Calculated properties

According to HSE06, LaAlF6 (space group Fm-3m) has a volume of 17.7 Å³/atom. According to r2SCAN, FeNi₆W (space group P4/mmm, No. 123) (at 5 GPa) has a volume of 11.0 Å³/atom. At the SevenNet-l3i5 (machine-learned potential) level, Au₆In₅ (space group C2/m, No. 12) (remark: doubtful: it relaxed to a cell whose proportions differ from the given one's by over 8%) shows a volume of 22.2 Å³/atom. At the TM level, Mg₄NSb₂ (space group I4/mmm, No. 139) shows a volume of 19.0 Å³/atom. At the rMS-RPBEl level, B₃Ti (space group R-3m, No. 166) shows a volume of 8.6 Å³/atom. According to MACE-MPA-0 (machine-learned potential), Co₆CuTa (space group P4/mmm, No. 123) (+1% uniaxial strain along [001]) has a volume of 11.8 Å³/atom. At the r2SCAN level, MnPb4 (space group Fmmm) (-2% biaxial strain in the (001) plane) (remark: not the ground state) shows a volume of 28.9 Å³/atom. According to TM, NiPtSi4 (space group P21212) has a volume of 14.4 Å³/atom.